Task: estimate the DFT-r2SCAN result for pyrite-type PtSb2 (Pa-3).
Answer: electronic density of states near the Fermi level (within about 0.4 eV) 0.137 states/eV per atom

Task: estimate the DFT-PBE result for a Pb-for-Al substitution ($\mathrm{Pb_{Al}}$) in AlBSb$_2$ (R3m) (1/7 substitution).
Answer: electronic density of states near the Fermi level (within about 0.4 eV) 0.187 states/eV per atom